Computed values

Al(acac) adsorbed on Al-terminated θ-CuAl2(001), acac: acetylacetonate
functional: optB88-vdW//rev-vdW-DF2
remark: the same calculation in rev-vdW-DF2 missed its lab check; the surface itself rearranges
formation energy ΔE_f with respect to solid aluminum and gaseous CH₄, H₂O and H₂: 2.53 eV

polar orthorhombic (Pca21) HfO₂ with Be on 3.12% of the cation sites and compensating vacancies on 1.56% of the O sites, (111) film at 0% biaxial strain, one quasi-random Hf31BeO63 cell, single domain, axis 1 the long one and 3 along the polarization as counted from fluorite
functional: r2SCAN+rVV10
clamped-ion piezoelectric coefficient e33: 0.59 C m⁻²
internal-strain part of the piezoelectric stress constant e33: -2.29 C m⁻²
clamped-ion elastic modulus C33: 450 GPa

clean Ru(0001), C atom (bonded to 2 F and C, and to Ru of the surface; C-F 1.35 to 1.36 Å, C-C 1.44 Å, C-surface Ru 2.07 Å) of intact adsorbed hexafluorobutadiene, coverage 0.99 per nm²
functional: PBEsol ΔSCF on r2SCAN+rVV10 geometries
remark: its lab check passed, but had no case like this
binding energy E_b of the carbon 1s level with respect to the Fermi energy after calibration to one experimental line: 287.84 eV

H-covered TiN(100) at a coverage of 5.6 H atoms/nm², starting from the clean surface, reaction H(g) → H(surface), 0.71 nm² cell
functional: RPBE//r2SCAN+rVV10
remark: not checked against measurements; a rebuilt layer, which a real surface needn't reach
mean ΔE_rxn from zero up to this coverage: -2.07 eV

OH-terminated α-Al₂O₃(0001) with a bridging-OH coverage of 15.3 per nm², reaction O-H* + AlH3(NEtMe2) → O-AlH2(NEtMe2)* + H2 (first ligand exchange), 1.37 nm² cell
functional: r2SCAN+rVV10
remark: not checked against measurements
adsorption energy before reaction (negative if bound): -1.14 eV
E(separated products) − E(separated reactants): -1.31 eV
reaction energy at the most stable site found, from separated reactants to separated products: -1.85 eV
energy change from separated reactants to products still adsorbed on the surface: -1.41 eV
energy required to desorb the gaseous product: 0.09 eV

amorphous 4:2:3 indium-gallium-zinc oxide, In atom (bonded to 5 O; to 6 O without the defect; 2.58 Å from the defect) at interstitial H (charge -1; as a hydroxyl; nearest metals Zn at 2.4 Å, In at 2.6 Å, In at 2.6 Å, In at 3.0 Å and In at 3.0 Å)
functional: DFT-r2SCAN
remark: not checked against measurements; a learned potential made the glass; it may ionize in a larger cell; metals trap two of the electrons, and in HSE06 such forms are almost never as stable as charge +1; includes a lasting rearrangement of the glass; without the cell's charged background, about 0.2 eV higher per unit of positive charge; with the core hole its sign may differ
initial-state In 1s core-level shift (CLS) from the mean In binding energy in the defect-free film: 0.31 eV
In 1s BE shift (initial state only, same atom, defective minus pristine): 0.08 eV

imidazole adsorbed on Si(100)-(2×1), with one Cl on each dimer atom, coverage 0.85 per nm², intact
functional: r2SCAN+rVV10
remark: not checked against measurements; a bond of the surface opens
adsorption energy E_ads (negative = exothermic): -0.51 eV

the gas-phase dissociative ionization e⁻ + SnFBr → SnBr + F⁺ + 2 e⁻
functional: ωB97M-V//ωB97X-D3(BJ)
remark: not checked against measurements
0 K thermochemical threshold energy: 22.45 eV

polar orthorhombic (Pca21) HfO2, (001) film at +1% biaxial strain, single domain, axis 1 the long one and 3 along the polarization as counted from fluorite
functional: DFT (LDA)
remark: not checked against measurements
d33,f along the film normal: -4.52 pm/V

wurtzite-phase GaN in which phosphorus occupies 4.17% of the anion positions, stress-free, Ga48P2N46 cell, single domain
functional: DFT-HSE06
remark: not checked against measurements
elastic stiffness constant C11: 351 GPa
elastic stiffness constant C12: 128 GPa
elastic stiffness constant C13: 92 GPa
elastic stiffness constant C33: 387 GPa
elastic stiffness constant C44: 96 GPa

HfN (Fm-3m), aluminum atoms randomly occupying hafnium lattice sites, 12.0 per 100 lattice sites, or 24% of the Hf sites
functional: LDA on PBEsol geometries
electronic density of states at the Fermi energy, N(E_F): 0.23 states/(eV atom)

Al₂O₃/GaSb(001) stack (Ga-terminated substrate), Sb atom (bonded to 4 Ga at 2.63 to 2.67 Å; 8.1 Å into the GaSb from the interface) in a stack
functional: r2SCAN ΔSCF on HSE06 geometries
remark: atoms' shifts narrowly missed their lab check; one small model of the interface
ΔE_B(Sb 3d) referenced to the average line position inside the GaSb: 0.01 eV

interstitial H near the interface of pseudomorphic Al0.25Ga0.75N on GaN(0001), 0.1 Å into the Al0.25Ga0.75N from interface 2, the N face, (000-1), of GaN against Al0.25Ga0.75N, bonded to 1 Ga + 1 N at charge +1, bonded to 1 Al + 2 Ga at charge -1
functional: DFT-HSE06
remark: one site in one model; a metastable level; this method missed its lab check
trap energy E_T − E_V for the 0/-1 transition, with respect to the GaN valence band: 1.90 eV
E_CBM(GaN) − ε(0/-1): 1.31 eV
trap energy E_T − E_V for the 0/-1 transition, with respect to the Al₀.₂₅Ga₀.₇₅N valence band: 2.11 eV
E_CBM(Al₀.₂₅Ga₀.₇₅N) − ε(0/-1): 1.60 eV

isolated neutral He–Tc diatomic system, lowest electronic state found, spin-unrestricted
functional: scalar-relativistic r2SCAN
twice the total spin projection (2S_z) at 1.3 Å: 3
twice the total spin projection (2S_z) at 1.4 Å: 3
twice the total spin projection (2S_z) at 1.5 Å: 3
twice the total spin projection (2S_z) at 1.6 Å: 5
twice the total spin projection (2S_z) at 1.8 Å: 5
twice the total spin projection (2S_z) at 2 Å: 5

methylated a-SiO₂ representing SiOCH, with surface densities of 2.8 nm⁻² for Si-CH₃ and 1.4 nm⁻² for OH, reaction O-H* + AlHMe2 → O-AlHMe* + CH4 (AlHMe2 = hydridodimethylaluminium), 1.45 nm² cell
functional: ωB97M-V//r2SCAN+rVV10
remark: r2SCAN+rVV10 missed its lab check on barriers; one patch of a glass that a learned potential made; the slab may have a lower form
activation barrier from the adsorbed state: 0.65 eV
transition-state energy relative to the separated reactants: -0.45 eV

fluorosilicate glass (SiOF) with 7% F (modelled as Si36F8O68), one Xe atom, at one cell's bottleneck, in a ring of 11 Si and 11 O atoms, centred 1.55 Å from the nearest atom of the undisturbed glass, closest contact Xe to F 2.80 Å
functional: rev-vdW-DF2 on r2SCAN+rVV10 geometries
remark: not checked against measurements; the glass is a bond-switching model
energy barrier for permeation from the gas phase to the highest saddle point on the most favourable path through the glass: 2.17 eV
diffusion barrier (highest point on the lowest-barrier path through the glass, relative to the lowest-energy site): 2.39 eV

regular aluminum-oxygen bond near the interface of amorphous ZrO₂ on amorphous Al₂O₃, 1.0 Å into the amorphous Al2O3 from interface 1, total charge 0, reaction: among the atoms of Al-O + HF, a step that breaks Zr-F, Zr-F, O-Al, O-H and Al-O and forms O-H, Al-F and Al-F
functional: DFT-r2SCAN
remark: one path at one site in one model; an end point may not be fully relaxed; not checked against measurements
IS energy referenced to the separated reactants, neutral site and gas-phase HF: -0.32 eV
energy change from the isolated neutral site and gaseous HF to the final state: -0.48 eV

amorphous In-Ga-Zn oxide (In:Ga:Zn = 1:1:4), Zn atom (bonded to 4 O; 3.43 Å from the defect) at an O vacancy (charge 0; the missing O was bonded to 1 In, 1 Ga and 2 Zn; nearest metals Ga at 1.6 Å, Zn at 1.7 Å, In at 2.4 Å, Zn at 2.6 Å and Zn at 3.3 Å)
functional: LAK on r2SCAN geometries
remark: such values missed their lab check; a learned potential made the glass
C_Q(⁶⁷Zn): -18.9 MHz

clean Cu(111), reaction Ru(EtCp)2 → Ru(EtCp)* + EtCp* (Ru(EtCp)2 = bis(ethylcyclopentadienyl)ruthenium) at a full inhibitor layer of iodoethane (bound by EtI → C2H5* + I*; 2.7 per nm²), 1.48 nm² cell
functional: optB88-vdW//r2SCAN+rVV10
remark: not checked against measurements; a surface atom is drawn up, over an unknown barrier; from a constrained structure, not a true saddle
transition-state energy relative to the separated reactants: 2.06 eV
activation barrier from the adsorbed state: 2.94 eV
change in transition-state energy due to the inhibitor (inhibited − uninhibited, most favorable site on each): 2.29 eV

cleavage of the Si–O bond by HCl in water for the Si(OSiH₃)₂F-OSiH₃ cluster model of SiO₂, 3 further explicit waters, etchant at 1 mol/L, its parts already together, associative path
functional: LC-ωPBE-D3(BJ)/SMD//B3LYP-D4
remark: this method missed its lab check
largest free energy barrier at 25 °C measured from the reactants or any preceding minimum: 89.0 kJ mol⁻¹
log10 of the Eyring rate constant per bond (s⁻¹) at 25 °C and 1 M preassociated etchant: -2.8

gas-phase reaction In(Me-amd) + H2O → In(OH) + HMe-amd, Me-amd: N,N'-dimethylacetamidinato
functional: ωB97M(2)//PBE0-D3(BJ)
remark: not checked against measurements
ΔH(298 K) of reaction: 16.5 kJ mol⁻¹

NH₂/NH-terminated β-Si₃N₄(0001) (6.0 NH₂ nm⁻², 6.0 NH nm⁻²), band of the rock of CH3 bonded to N (the highest in wavenumber of 4 such; 2 modes per cell) at the reacting site after the step N-H* + HfCp(NMe2)3 → N-Hf(C5H5)(NMe2)2* + HNMe2, 1.5 nm² cell
functional: DFT-PBEsol
remark: not checked against measurements; the product may have lower forms
I_IR per cell (E ⊥ surface): 2.5 km/mol

gaseous Rh(hfac), name: (hexafluoroacetylacetonato)rhodium
functional: ωB97M-V//ωB97X-D3(BJ)
remark: the singlet is spin-contaminated, so the true gap may differ much; a ground state's spin is unsure
S–T gap E_singlet − E_triplet (without ZPVE): 0.04 eV

perovskite-type BaZrO₃, (110) film at +2% biaxial strain, space group Ibam
functional: DFT-PBEsol
remark: not checked against measurements
min. optical phonon freq. at Γ (20 atoms/cell, no NAC): 36 1/cm
max. optical phonon freq. at Γ (20-atom cell, no NAC): 760 1/cm